Calculated properties

[LAK with a full core hole on r2SCAN geometries] amorphous InGaZnO4 of low density (4.75 g/cm³), O atom (neighbours Zn at 1.97 Å (which has 4 O), In at 2.03 Å (4 O), In at 2.15 Å (6 O)), defect-free, quenched sample 3, 1 eV broadening, energy scale calibrated to ZnO's measured peak (remark: not checked against measurements; a learned potential made the glass): cross section at the 1st of 3 maxima in the O K-edge NEXAFS spectrum = 0.86 Mb, cross section at the 2nd of 3 maxima in the O K-edge NEXAFS = 0.78 Mb, O K-edge XANES peak cross-section (peak 3 of 3) = 0.37 Mb